DFT results

According to r2SCAN meta-GGA, Cs2CuNbTe4 (#29) (temperature: 300) has a phonon thermal conductivity along the c axis at 300 K from r2SCAN Boltzmann transport calculations of 0.19 W/m-K.
At the r2SCAN+rVV10 level, LuHfPO2 (#156) (temperature: 300) shows a phonon thermal conductivity along the c axis at 300 K from r2SCAN Boltzmann transport calculations of 11.58 W/m-K.
At the r2SCAN meta-GGA level, Ba3Al2Sb4 (Pnnm) (temperature: 300) shows a phonon thermal conductivity along the c axis at 300 K from r2SCAN Boltzmann transport calculations of 2.89 W/m-K.
According to r2SCAN+rVV10, Cu6As4S9 (#4) (temperature: 300) has a phonon thermal conductivity along the c axis at 300 K from r2SCAN Boltzmann transport calculations of 2.85 W/m-K.